r²SCAN+U predicts that orthorhombic NbCoBa4O8 in #65 (at 300 K) has a median free path (heat carriers) of 50 nm, a median speed (heat carriers) of 2.5 km/s and a median lifetime (heat carriers) of 18 ps.
DFT-r2SCAN predicts that cubic SnS2 (stannic sulfide) in #227 (at 300 K) has a median free path (heat carriers) of 110 nm, a median speed (heat carriers) of 2.3 km/s and a median lifetime (heat carriers) of 34 ps.